DFT results

a-InGaZnO$_4$, O atom (bonded to 3 Ga at 1.86 to 1.88 Å), quenched, defect-free, sample ID 5
functional: r2SCAN with semicore states
remark: such values missed their lab check; a learned potential made the glass
nuclear quadrupole coupling constant C_Q of ¹⁷O: 5.70 MHz